Crystal & Space group & Functional & Remark & Result \\
\hline
monoclinic RbO$_2$Cl & C2/c & MACE-MPA-0 (machine-learned potential) & doubtful: it relaxed to a cell whose proportions differ from the given one's by over 8% & frequency of the lowest Γ-point optical mode (negative values denote imaginary frequencies) 40.21 cm⁻¹ \\
MgCa3O4 & P-43m & HISS & - & volume per atom 16 Å^3/atom \\